First-principles data

PET-OMat-S (machine-learned potential) gives MoCoSi (space group F$\bar{4}$3m, cubic) a lowest Γ-point phonon frequency excluding acoustic modes (imaginary reported as negative) of 257.1 cm-1.